The reaction HCl(g) → Cl(surface) + 1/2 H2(g) on initially bare β-Si3N4(10-10), after adsorbing 6.0 Cl per nm² (1.32 nm² cell) was studied in RPBE//r²SCAN+rVV10 (remark: not checked against measurements; a rebuilt layer, which a real surface needn't reach), where its mean reaction energy (from zero up to this coverage) equals -0.92 eV.
The reaction HF(g) → HF(surface, split or whole) on initially bare GaN(10-10), after adsorbing 4.1 HF per nm² (0.99 nm² cell) was studied in rev-vdW-DF2//r²SCAN+rVV10 (remark: not checked against measurements), where its mean reaction energy (from zero up to this coverage) equals -2.67 eV and its mean reaction energy (from 3.0 per nm² up to this coverage) equals -2.80 eV.
The reaction H(surface) + 1/2 Cl2(g) → Cl(surface) + 1/2 H2(g) on mixed H/Cl-terminated Si(110), made from the one-H-per-top-Si-atom surface by replacing 0.8 H per nm² with Cl (simulation cell with a 1.25 nm² cross-section parallel to the surface) was studied in r²SCAN+rVV10 (remark: this method missed its lab check on metals), where its mean reaction energy (from zero up to this coverage) equals -1.80 eV.
The reaction OH(surface) + 1/2 Br2(g) → Br(surface) + 1/2 O2(g) + 1/2 H2(g) on rearranged form of amorphous InGaZnO4 with OH, after replacing 1.7 OH per nm² by Br (1.16 nm² cell) was studied in RPBE//r²SCAN+rVV10 (remark: not checked against measurements; one patch of a glass that a learned potential made), where its mean reaction energy (from zero up to this coverage) equals 1.03 eV.
Within r²SCAN+rVV10, the reaction OH(surface) + 1/2 Br2(g) → Br(surface) + 1/2 O2(g) + 1/2 H2(g) on hydroxylated monoclinic ZrO2(-111) surface bearing 4.5 bridging OH/nm², after 0.8 OH/nm² were substituted by Br (simulation cell with a 1.33 nm² cross-section parallel to the surface) (remark: not checked against measurements) is found to have a mean reaction energy (from zero up to this coverage) of 1.21 eV.
The reaction 1/2 Cl2(g) → Cl(surface) on Cl-covered Pt(110) at a coverage of 2.3 Cl atoms/nm², starting from the clean surface (simulation cell with a 0.87 nm² cross-section parallel to the surface) was studied in r²SCAN+rVV10 (remark: this method missed its lab check; its electronic state is in doubt; r2SCAN+rVV10's magnetism here may be an artefact), where its mean reaction energy (from zero up to this coverage) equals -2.19 eV and its mean reaction energy (from 1.1 per nm² up to this coverage) equals -2.22 eV.
Within r²SCAN+rVV10, the reaction F(g) → F(surface) on F-covered Al(110) at a coverage of 2.2 F atoms/nm², starting from the clean surface (simulation cell with a 0.90 nm² cross-section parallel to the surface) (remark: this method missed its lab check) is found to have a mean reaction energy (from zero up to this coverage) of -5.40 eV.
The reaction H2S(g) → S(surface) + H2(g) on clean NiAl(110) surface after uptake of 1.1 S atoms/nm² (simulation cell with a 0.92 nm² cross-section parallel to the surface) was studied in r²SCAN+rVV10 (remark: this method missed its lab check), where its mean reaction energy (from zero up to this coverage) equals -1.85 eV.
Within rev-vdW-DF2//r²SCAN+rVV10, the reaction O(surface) + 1/2 S2(g) → S(surface) + 1/2 O2(g) on initially bare (-111) surface of monoclinic HfO2 with sulfur replacing 3.1 oxygen atoms per square nanometer (simulation cell with a 1.31 nm² cross-section parallel to the surface) (remark: not checked against measurements) is found to have a mean reaction energy (from zero up to this coverage) of 1.60 eV.
The reaction 1/2 N2(g) → N(surface) on N-covered Cu(111) at a coverage of 4.6 N atoms/nm², starting from the clean surface (simulation cell with a 0.66 nm² cross-section parallel to the surface) was studied in RPBE//r²SCAN+rVV10 (remark: r2SCAN+rVV10 missed its lab check; a rebuilt layer, which a real surface needn't reach), where its mean reaction energy (from zero up to this coverage) equals 1.64 eV and its mean reaction energy (from 1.5 per nm² up to this coverage) equals 1.52 eV.
The reaction OH(surface) + 1/2 F2(g) → F(surface) + 1/2 O2(g) + 1/2 H2(g) on hydroxylated α-Al2O3(0001), with 15.3 bridging OH per nm², after replacing 15.3 OH per nm² by F (1.37 nm² cell) was studied in HSE06//r²SCAN+rVV10 (remark: not checked against measurements), where its mean reaction energy (from zero up to this coverage) equals -0.78 eV.
The reaction F(g) → F(surface) on F-covered Mo(100) at a coverage of 10.1 F atoms/nm², starting from the clean surface (simulation cell with a 0.79 nm² cross-section parallel to the surface) was studied in r²SCAN+rVV10 (remark: this method missed its lab check; r2SCAN+rVV10's magnetism here may be an artefact), where its mean reaction energy (from zero up to this coverage) equals -5.41 eV.
The reaction O(surface) + 2 HCl(g) → 2 Cl(surface) + H2O(g) on initially clean rutile TiO2(110) with 5.2 O atoms per nm² each replaced by 2 Cl atoms (simulation cell with a 1.15 nm² cross-section parallel to the surface) was studied in HSE06//r²SCAN+rVV10 (remark: not checked against measurements; a rebuilt layer, which a real surface needn't reach; sensitive to the slab's thickness), where its mean reaction energy (from zero up to this coverage) equals -0.36 eV and its mean reaction energy (from 3.5 per nm² up to this coverage) equals 0.07 eV.
The reaction NH2(surface) + 1/2 F2(g) → F(surface) + 1/2 N2(g) + H2(g) on AlN(10-10), with one NH2 on each top Al and one H on each top N, after replacing 2.2 NH2 per nm² by F (0.93 nm² cell) was studied in HSE06//r²SCAN+rVV10 (remark: not checked against measurements), where its mean reaction energy (from zero up to this coverage) equals -3.28 eV.
Within RPBE//r²SCAN+rVV10, the reaction F(g) → F(surface) on initially clean Ge(100)-p(2×2) with buckled dimers after adsorption of 7.8 F atoms per nm² (simulation cell with a 1.28 nm² cross-section parallel to the surface) (remark: r2SCAN+rVV10 missed its lab check on metals; a rebuilt layer, which a real surface needn't reach) is found to have a mean reaction energy (from zero up to this coverage) of -4.18 eV.
Within r²SCAN+rVV10, the reaction HF(g) → F(surface) + 1/2 H2(g) on F-covered Ru(0001) at a coverage of 1.3 F atoms/nm², starting from the clean surface (simulation cell with a 0.76 nm² cross-section parallel to the surface) (remark: this method missed its lab check) is found to have a mean reaction energy (from zero up to this coverage) of -0.54 eV.
Within HSE06//r²SCAN+rVV10, the reaction HCl(g) → HCl(surface, split or whole) on rearranged hydroxylated h-La2O3(0001) (OH-terminated) + 6.7 adsorbed HCl/nm² (simulation cell with a 1.20 nm² cross-section parallel to the surface) (remark: not checked against measurements; a rebuilt layer, which a real surface needn't reach) is found to have a mean reaction energy (from zero up to this coverage) of -1.84 eV and a mean reaction energy (from 5.0 per nm² up to this coverage) of -2.11 eV.
Within rev-vdW-DF2//r²SCAN+rVV10, the reaction H2O(g) → O(surface) + H2(g) on 4H-SiC(0001), with one H on each top Si atom, after adsorbing 24.4 O per nm² (simulation cell with a 0.98 nm² cross-section parallel to the surface) (remark: r2SCAN+rVV10 missed its lab check on metals; a rebuilt layer, which a real surface needn't reach; on the hexagonally stacked one of this polytype's two terraces) is found to have a mean reaction energy (from zero up to this coverage) of -1.15 eV.
The reaction HBr(g) → Br(surface) + 1/2 H2(g) on clean TiN(100) surface after uptake of 2.8 Br atoms/nm² (simulation cell with a 0.71 nm² cross-section parallel to the surface) was studied in r²SCAN+rVV10 (remark: not checked against measurements), where its mean reaction energy (from zero up to this coverage) equals -1.88 eV.
Within rev-vdW-DF2//r²SCAN+rVV10, the reaction O(g) → O(surface) on O-covered Rh(100) at a coverage of 10.5 O atoms/nm², starting from the clean surface (simulation cell with a 1.15 nm² cross-section parallel to the surface) (remark: r2SCAN+rVV10 missed its lab check; a rebuilt layer, which a real surface needn't reach) is found to have a mean reaction energy (from zero up to this coverage) of -4.90 eV.
Within rev-vdW-DF2//r²SCAN+rVV10, the reaction OH(surface) + 1/2 Br2(g) → Br(surface) + 1/2 O2(g) + 1/2 H2(g) on hydroxylated bixbyite In2O3(111), with 3.4 bridging OH per nm², after replacing 2.3 OH per nm² by Br (simulation cell with a 1.78 nm² cross-section parallel to the surface) (remark: not checked against measurements) is found to have a mean reaction energy (from zero up to this coverage) of 0.98 eV.
Within RPBE//r²SCAN+rVV10, the reaction H(g) → H(surface) on clean RuAl(110) surface after uptake of 12.0 H atoms/nm² (simulation cell with a 1.00 nm² cross-section parallel to the surface) (remark: r2SCAN+rVV10 missed its lab check; r2SCAN+rVV10's magnetism here may be an artefact) is found to have a mean reaction energy (from zero up to this coverage) of -2.74 eV.
The reaction OH(surface) + HF(g) → F(surface) + H2O(g) on hydroxylated rutile SnO2(110), with 4.7 terminal OH and 4.7 bridging OH per nm², after replacing 4.7 OH per nm² by F (simulation cell with a 1.29 nm² cross-section parallel to the surface) was studied in HSE06//r²SCAN+rVV10 (remark: not checked against measurements; sensitive to the slab's thickness), where its mean reaction energy (from zero up to this coverage) equals -0.25 eV and its mean reaction energy (from 2.3 per nm² up to this coverage) equals -0.25 eV.
Within RPBE//r²SCAN+rVV10, the reaction HF(g) → HF(surface, split or whole) on α-quartz SiO2(0001) slab with 3.5 HF adsorbed per nm² of its initially bare, Si–O–Si-bridged face (simulation cell with a 1.44 nm² cross-section parallel to the surface) (remark: not checked against measurements; a rebuilt layer, which a real surface needn't reach) is found to have a mean reaction energy (from zero up to this coverage) of -1.10 eV and a mean reaction energy (from 2.8 per nm² up to this coverage) of -1.28 eV.
Within rev-vdW-DF2//r²SCAN+rVV10, the reaction S(surface) + H2O(g) → O(surface) + H2S(g) on monolayer MoS2, after replacing 2.9 S per nm² by O (1.40 nm² cell) (remark: not checked against measurements) is found to have a mean reaction energy (from zero up to this coverage) of 1.16 eV and a mean reaction energy (from 0.7 per nm² up to this coverage) of 1.17 eV.
The reaction 1/2 N2(g) → N(surface) on N-covered Ni(100) at a coverage of 8.3 N atoms/nm², starting from the clean surface (simulation cell with a 0.96 nm² cross-section parallel to the surface) was studied in RPBE//r²SCAN+rVV10 (remark: r2SCAN+rVV10 missed its lab check; its electronic state is in doubt), where its mean reaction energy (from zero up to this coverage) equals -0.35 eV and its mean reaction energy (from 4.2 per nm² up to this coverage) equals -0.13 eV.
Within r²SCAN+rVV10, the reaction Cl(g) → Cl(surface) on rearranged form of bare C54-TiSi2(001), after adsorbing 3.8 Cl per nm² (simulation cell with a 1.57 nm² cross-section parallel to the surface) (remark: not checked against measurements; a rebuilt layer, which a real surface needn't reach) is found to have a mean reaction energy (from zero up to this coverage) of -4.10 eV.
Within r²SCAN+rVV10, the reaction F(g) → F(surface) on initially bare CoSi2(111), ending in a Si-Co-Si trilayer, after adsorbing 16.4 F per nm² (simulation cell with a 1.10 nm² cross-section parallel to the surface) (remark: not checked against measurements; a rebuilt layer, which a real surface needn't reach; r2SCAN+rVV10's magnetism here may be an artefact) is found to have a mean reaction energy (from zero up to this coverage) of -5.06 eV.
The reaction OH(surface) + HCl(g) → Cl(surface) + H2O(g) on hydroxylated wurtzite ZnO(0001) (5.6 bridging OH/nm²) with 1.8 OH/nm² exchanged for Cl (simulation cell with a 1.08 nm² cross-section parallel to the surface) was studied in HSE06//r²SCAN+rVV10 (remark: not checked against measurements; a rebuilt layer, which a real surface needn't reach; the polar slab has an unscreened field), where its mean reaction energy (from zero up to this coverage) equals -1.18 eV and its mean reaction energy (from 0.9 per nm² up to this coverage) equals -1.13 eV.
The reaction HCl(g) → HCl(surface, split or whole) on initially bare Si0.5Ge0.5(100), with buckled dimers (p(2×2)), after adsorbing 1.6 HCl per nm² (simulation cell with a 1.23 nm² cross-section parallel to the surface) was studied in RPBE//r²SCAN+rVV10 (remark: r2SCAN+rVV10 missed its lab check on metals; one random arrangement of the alloy), where its mean reaction energy (from zero up to this coverage) equals -1.81 eV and its mean reaction energy (from 0.8 per nm² up to this coverage) equals -1.86 eV.
Within rev-vdW-DF2//r²SCAN+rVV10, the reaction O(surface) + 2 HCl(g) → 2 Cl(surface) + H2O(g) on initially clean bixbyite Y2O3(111) with 1.5 O atoms per nm² each replaced by 2 Cl (simulation cell with a 1.94 nm² cross-section parallel to the surface) (remark: not checked against measurements) is found to have a mean reaction energy (from zero up to this coverage) of -3.43 eV and a mean reaction energy (from 0.5 per nm² up to this coverage) of -3.37 eV.
Within RPBE//r²SCAN+rVV10, the reaction O(surface) + 2 HF(g) → 2 F(surface) + H2O(g) on MgO(100), starting from the clean surface, with 5.7 O per nm² each exchanged for 2 F (simulation cell with a 1.41 nm² cross-section parallel to the surface) (remark: not checked against measurements; a rebuilt layer, which a real surface needn't reach) is found to have a mean reaction energy (from zero up to this coverage) of -1.95 eV and a mean reaction energy (from 2.8 per nm² up to this coverage) of -2.08 eV.